DFT results

Ag4SnBi [F-43m] was studied in PBEsol, where its density of states within about 0.2 eV of the Fermi level equals 0.362 states/eV per atom.
Within r2SCAN, PtAu5 [C2/m] is found to have a density of states within about 0.2 eV of the Fermi level of 0.307 states/eV per atom.
Sc2TiGaO [P4/mmm] was studied in r²SCAN+D3(BJ), where its density of states within about 0.2 eV of the Fermi level equals 0.646 states/eV per atom, its spin polarisation near the Fermi level equals 6.81 % and its largest spin moment on one atom equals 0.616 μB.
Hf3ZrCN3 [Pm-3m] (ε_biax = -0.8% in the (110) plane) was studied in r²SCAN+SOC, where its density of states within about 0.2 eV of the Fermi level equals 0.267 states/eV per atom.